{"formula": "Hf2Co2In", "sg": "P4/mbm", "case": "(100)-oriented surface, 10.6 Å thick", "xc": "DFT (PBEsol)", "WF [eV]": 3.72}